Calculated properties

formula & symmetry & theory & calculated band gap on the k-point mesh, which may exceed the true gap (0 if below 0.1 eV) [eV] \\
\hline
rhombohedral CuNiF$_{3}$ & R-3c & r2SCAN & 0.68 \\